{"compound": "ordered Hf₀.₅Zr₁.₅Pd", "space_group": "P4mm", "method": "r2SCAN", "frequency of the lowest Γ-point optical mode (negative values denote imaginary frequencies) [1/cm]": 67.25}
{"compound": "CsGaGeSeS₃", "space_group": "P1", "method": "r2SCAN", "frequency of the lowest Γ-point optical mode (negative values denote imaginary frequencies) [1/cm]": 39.67, "mean high-frequency relative permittivity": 5.065, "static refractive index n(0) averaged over directions": 2.251}
{"compound": "YFe₂GeSi", "space_group": "I4mm", "method": "r2SCAN", "remark": "doubtful: it relaxed to a cell whose proportions differ from the given one's by over 8%", "frequency of the lowest Γ-point optical mode (negative values denote imaginary frequencies) [1/cm]": 127.6}
{"compound": "1T-HfS2", "space_group": "P-3m1", "system": "at 8 GPa", "method": "HSE06+D3", "frequency of the lowest Γ-point optical mode (negative values denote imaginary frequencies) [1/cm]": 180.7}
{"compound": "Mg2Zn3STe4", "space_group": "R3m", "method": "PBEsol", "frequency of the lowest Γ-point optical mode (negative values denote imaginary frequencies) [1/cm]": 28.77}
{"compound": "scandium arsenate", "space_group": "I4₁/a", "method": "r2SCAN", "frequency of the lowest Γ-point optical mode (negative values denote imaginary frequencies) [1/cm]": 184.4}
{"compound": "Cd₂Fe₃Si", "space_group": "R3̄m", "system": "ε_biax = +0.8% in the (0001) plane", "method": "PBEsol", "frequency of the lowest Γ-point optical mode (negative values denote imaginary frequencies) [1/cm]": 125.7}
{"compound": "CdHgZn₂S₄", "space_group": "P4̄2m", "system": "sheared by +5.4% between the [110] and [001] axes", "method": "Hartree-Fock+SOC", "frequency of the lowest Γ-point optical mode (negative values denote imaginary frequencies) [1/cm]": 50.30}
{"compound": "HgZn₃SeTe₃", "space_group": "R3m", "system": "under 1 GPa pressure", "method": "PBEsol", "frequency of the lowest Γ-point optical mode (negative values denote imaginary frequencies) [1/cm]": 20.12}
{"compound": "In₅AlAs₃P₃", "space_group": "P3m1", "method": "PET-MAD-S 1.6 (machine-learned potential)", "frequency of the lowest Γ-point optical mode (negative values denote imaginary frequencies) [1/cm]": 31.46}
{"compound": "cubic cerium dioxide", "method": "PBEsol", "frequency of the lowest Γ-point optical mode (negative values denote imaginary frequencies) [1/cm]": 278.8, "lattice thermal conductivity at 300 K, averaged over x, y and z [W/m·K]": 15.45, "mean phonon thermal conductivity κph at 300 K, excluding phonon-isotope scattering [W/m·K]": 15.48, "expt.": "thermal conductivity 11.5 W/(m K) (ceramic, 311 K, not fully dense, bulk density 6.20 g/cm3, high vacuum apparatus)"}
{"compound": "Ba₂Li₃Ge", "space_group": "R3̄m", "method": "HSE06", "remark": "doubtful: it relaxed to a cell whose proportions differ from the given one's by over 8%", "frequency of the lowest Γ-point optical mode (negative values denote imaginary frequencies) [1/cm]": -80.45}